Simulation summary

1. O vacancy in the vicinity of the a-In₃GaZn₂O₈/a-Al₂O₃ interface, mixed In/Zn coordination (3 In, 1 Zn), 5.4 Å inside a-In₃GaZn₂O₈ from interface 1: HISS (remark: one site in one model; the glass itself may hold the carrier; a nearby site is lower; a lower state of another sort isn't counted; not converged with the cell's size; a lower structure may be missing; the same calculation in HSE06 missed its lab check) (+2/0) charge transition level above the VBM of amorphous In₃GaZn₂O₈ 2.97 eV
2. amorphous InGaZnO4 (cooled at 3 K/ps), O atom (bonded to 1 In and 2 Zn; 3.64 Å from the defect) at an O vacancy holding one H (charge +1; as H on metal; the missing O was bonded to 1 In and 2 Ga; nearest metals Ga at 1.5 Å, Ga at 2.0 Å, In at 2.5 Å, In at 3.2 Å and Ga at 3.6 Å): HSE06 on r2SCAN geometries (remark: such values missed their lab check; a learned potential made the glass; includes a lasting rearrangement of the glass; the sign means little, as η is near 1) electric quadrupole coupling constant C_Q of the O-17 nucleus 2.01 MHz
3. neutral Ca atom interacting with a neutral Mn atom in vacuum, Mn → Ca (at rest), vs. E_lab, classical scattering on the repulsive part of V(r), lowest state found: scalar-relativistic r2SCAN (remark: not checked against measurements) nuclear stopping cross section per target atom at a projectile energy of 237 eV 351 eV Å², nuclear stopping cross section per target atom at a projectile energy of 711 eV 628 eV Å², nuclear stopping cross section per target atom at a projectile energy of 2371 eV 1120 eV Å², nuclear stopping cross section per target atom at a projectile energy of 7112 eV 1610 eV Å²
4. MoF₆/α-Al₂O₃(0001) (clean surface), coverage 0.73 per nm², reacted: split into MoF4 (on Al and O) and 2 × F (on Al), 2 Mo-F bonds opened: HSE06-D3//r2SCAN+rVV10 (remark: not checked against measurements; other products may be lower) reactive adsorption energy E_ads vs. gas-phase adsorbate (more negative = stronger binding) -3.86 eV
5. a-SiCN:H with 39 at.% H (modeled as Si₃₆N₂₂C₂₈H₅₄), reaction Si-N + HBr → Si-Br + H-N of one molecule with one Si-N bond, one representative bond, length 1.77 Å, reacting Si center with 3 N and 1 C neighbors, departing N with 3 Si at 118° and 122° relative to the bond: PBE0-D3(BJ) on r2SCAN+rVV10 geometries (remark: barely checked against measurements; the glass is a bond-switching model; probably about 0.2 eV too low, to judge by coupled cluster on molecules; the highest of 2 saddles; the molecule is no longer intact at the start) reaction barrier measured from the molecule's most stable state beside the bond 0.84 eV
6. HNEtMe adsorbed on Si0.5Ge0.5(100)-(2×1), with one H on each dimer atom, coverage 0.82 per nm², intact: r2SCAN+rVV10 (remark: not checked against measurements; one random arrangement of the alloy) E_slab+ads − E_slab − E_ads,free -0.35 eV
7. bare (110)-oriented tungsten surface, reacted thiophene (split into C4H4 (on W) and S (on W)), adsorbed at an areal density of 0.88/nm²: r2SCAN on r2SCAN+rVV10 geometries (remark: other products may be lower) post-adsorption work function φ 4.46 eV
8. Pt7Cu [Fm-3m], (111) top surface, current along [10-1], single crystal with fully diffuse surfaces: r2SCAN + a Boltzmann size-effect model (remark: not checked against measurements; its bulk resistivity comes from a calculation that missed its lab check) line resistivity at 295 K (5 nm CD, aspect ratio 1) 17.7 μΩ·cm, line resistivity at 295 K (10 nm CD, aspect ratio 1) 14.0 μΩ·cm, line resistivity at 295 K (20 nm CD, aspect ratio 1) 11.9 μΩ·cm